DFT results

otherwise H-terminated Si(001)-(2×1) with rebonded SB steps, reaction Ge2H6(g) → Ge2H5* + H* (dissociative adsorption) at two neighbouring rebonded atoms at a step's foot (bare Si and bare Si), 4.73 nm² cell; transition-state theory on r2SCAN+rVV10 (remark: this method missed its lab check on barriers; the saddle may be that of another motion); log10 of the reaction rate per free site in s⁻¹ from the gas at 1 Torr and 400 °C 3.8; log10 of the reaction rate per free site in s⁻¹ from the gas at 1 Torr and 600 °C 3.3; log10 of the reaction rate per free site in s⁻¹ from the gas at 1 Torr and 800 °C 3.1; log10 of the reaction rate per free site in s⁻¹ from the gas at 1 Torr and 1000 °C 2.9; log10 of the rate constant in s⁻¹ from the adsorbed state at 400 °C 11.9; log10 of the rate constant in s⁻¹ from the adsorbed state at 600 °C 11.9